| crystal | space group | theory | theoretical band gap E_g [eV] |
|---|---|---|---|
| AlSiS | #166 | HSE06+D3 | 1.37 |
| CuYCs2Br6 | #225 | HSE06 | 4.08 |
| Mg2SrN2 | #164 | r²SCAN | 2.42 |
| Zn2Cu3Ca | #191 | GGA-PBEsol | 0.00 |